Crystal; Space group; System; Method; Remark; ΔE_rxn per atom removed (overall reaction) [eV]
bulk AgCl; Fm-3m; etch reaction AgCl(s) + HNMe2(g) → Ag(NMe2)(g) + HCl(g); HSE06-D3(BJ)//r2SCAN+rVV10; only r2SCAN+rVV10 has a lab check's verdict; 4.20
α-AlF₃(112̄0); -; reaction Al* + 3 F* + Al(CH3)3(g) → Al vacancy + AlF2(CH3)(g) + AlF(CH3)2(g) at a top Al atom (originally bonded to 5 F), periodic surface cell, 1.39 nm² in area; r2SCAN+rVV10; this method missed its lab check on which materials etch; 3.88
bulk Al2O3; R-3c; etch reaction 1/2 Al2O3(s) + 3 CF3COOH(g) → Al(CF3COO)3(g) + 1.5 H2O(g); rev-vdW-DF2//r2SCAN+rVV10; only r2SCAN+rVV10 has a lab check's verdict; 0.78
(1̄11)-oriented β-ZrF₄ surface; -; reaction Zr* + 4 F* + 2 Al(CH3)3(g) → Zr vacancy + ZrF2(CH3)2(g) + 2 AlF(CH3)2(g) at a top Zr atom (originally bonded to 6 F), periodic surface cell, 1.80 nm² in area; RPBE//r2SCAN+rVV10; r2SCAN+rVV10 missed its lab check on which materials etch; 1.15
surface-fluorinated β-Ga₂O₃(010), 11.6 F nm⁻²; -; reaction Ga* + 3 F* + 3 CH3COOH(g) → Ga vacancy + Ga(CH3COO)3(g) + 3 HF(g) at a top Ga atom (originally bonded to 3 F and 2 O), periodic surface cell, 1.37 nm² in area; ωB97M-V//r2SCAN+rVV10; "r2SCAN+rVV10 missed its lab check on which materials etch; the surface is metastable, as it has a lower form"; 4.09
ScF₃ in its bulk form; Pm-3m; etch reaction ScF3(s) + 2 HBr(g) → ScFBr2(g) + 2 HF(g); ωB97M-V//r2SCAN+rVV10; only r2SCAN+rVV10 has a lab check's verdict; 3.98
ZnF₂(110) with a single extra ZnF₂ formula unit; -; reaction Zn* + 2 F* + Al(CH3)3(g) → ZnF(CH3)(g) + AlF(CH3)2(g) at the added Zn atom (originally bonded to 5 F), periodic surface cell, 1.65 nm² in area; RPBE//r2SCAN+rVV10; r2SCAN+rVV10 missed its lab check on which materials etch; -0.76
YF₃ in its bulk form; Pnma; etch reaction YF3(s) + 3 HNMe2(g) → Y(NMe2)3(g) + 3 HF(g); ωB97M-V//r2SCAN+rVV10; only r2SCAN+rVV10 has a lab check's verdict; 9.25
HfF₄(100); -; reaction Hf* + 4 F* + 4 HNMe2(g) → Hf vacancy + Hf(NMe2)4(g) + 4 HF(g) at a top Hf atom (originally bonded to 6 F), periodic surface cell, 1.52 nm² in area; r2SCAN+rVV10; this method missed its lab check on which materials etch; 8.42
bare rutile TiO2(110); -; reaction Ti* + 4 Hacac(g) → Ti vacancy holding 4 H + Ti(acac)4(g) at a top Ti atom (originally bonded to 5 O), 1.15 nm² cell; rev-vdW-DF2//r2SCAN+rVV10; "r2SCAN+rVV10 missed its lab check on which materials etch; sensitive to the slab's thickness"; -0.74
fluorinated m-HfO₂(1̄11) with 18.3 F/nm²; -; reaction Hf* + 4 F* + 2 Hhfac(g) → Hf vacancy + HfF2(hfac)2(g) + 2 HF(g) at a top Hf atom (originally bonded to already come out onto the surface, 6.3 Å from its site, and has 6 F), rebuilt surface, 1.31 nm² simulation cell; RPBE//r2SCAN+rVV10; "r2SCAN+rVV10 missed its lab check on which materials etch; the surface has many rebuilt forms, and lower ones may exist; the surface is metastable, as it has a lower form"; 1.37
CoCl2(10-14); -; reaction Co* + 2 Cl* + 2 HI(g) → Co vacancy + CoI2(g) + 2 HCl(g) at a top Co atom (originally bonded to 5 Cl), 1.49 nm² cell; HSE06-D3(BJ)//r2SCAN+rVV10; r2SCAN+rVV10 missed its lab check on which materials etch; 2.60
MgF2(110); -; reaction Mg* + 2 F* + Sn(acac)2(g) → Mg vacancy + MgF(acac)(g) + SnF(acac)(g) at a top Mg atom (originally bonded to 5 F), 1.58 nm² cell; RPBE//r2SCAN+rVV10; r2SCAN+rVV10 missed its lab check on which materials etch; 3.11
bulk Cu; Fm-3m; etch reaction Cu(s) + 2 HCl(g) + TMEDA(g) → CuCl2(TMEDA)(g) + H2(g) (TMEDA = tetramethylethylenediamine); rev-vdW-DF2//r2SCAN+rVV10; only r2SCAN+rVV10 has a lab check's verdict; -0.29
a-HfO₂ with 6.7 F/nm²; -; reaction Hf* + 4 F* + 3 HBr(g) → Hf vacancy + HfFBr3(g) + 3 HF(g) at a top Hf atom (originally bonded to 5 F and 1 O), periodic surface cell, 1.19 nm² in area; ωB97M-V//r2SCAN+rVV10; "r2SCAN+rVV10 missed its lab check on which materials etch; one patch of a glass that a learned potential made; the surface is metastable, as it has a lower form"; 5.06
bixbyite-structure Y₂O₃(111) fluorinated to 3.1 F per nm²; -; reaction Y* + 3 F* + 3 Sn(acac)2(g) → Y vacancy + Y(acac)3(g) + 3 SnF(acac)(g) at a top Y atom (originally bonded to 3 O and 3 F), periodic surface cell, 1.94 nm² in area; RPBE//r2SCAN+rVV10; r2SCAN+rVV10 missed its lab check on which materials etch; 3.77